formula	space group	case	method	remark	work function [eV]	observed
(101̄0)-oriented TiSe surface	P6₃/mmc	8.7 Å slab	rev-vdW-DF2	-	4.1	-
(110)-oriented RhPt surface	P4/mmm	7.7 Å slab	DFT-PBEsol	-	5.5	-
Ta	Im-3m	(111) surface, 4.7 Å film	DFT-PBE	-	3.7	work function = 4 eV (single crystal, (111) face, linear temperature fit extrapolated to 0 K, thermionic emission)
(001)-oriented NaCl-type InTe surface	-	15.7 Å slab	revPBE	-	4.4	-
TaWMoS₆	Cm	2D sheet, 2L	DFT (LDA)	-	6.1	-
MgCu2SnSe4	C2/m	(100) surface, 6.3 Å film	DFT-PBEsol	-	5.5	-
(110)-oriented NbCo₂Al surface	P4/mmm	3.9 Å slab	DFT (LDA)	-	4.1	-
(110)-oriented AuInSn surface	I4mm	9.3 Å slab	DFT-PBE	-	4.1	-
Ni2In3	-	(0001) film, about 10 Å thick, with Ga for the outermost In	DFT-PBEsol	-	4.6	-
(112̄0)-oriented WC-type MoP surface	-	9.6 Å slab	DFT-PBEsol	-	4.6	-
(110)-oriented B2 RuAl surface	-	8.5 Å slab	DFT-PBE	-	4.7	-
MgP₂SnS₆	-	mercury dopant on a phosphorus site in a sheet, 1/6 substitution	DFT-PBEsol	doubtful	5.4	-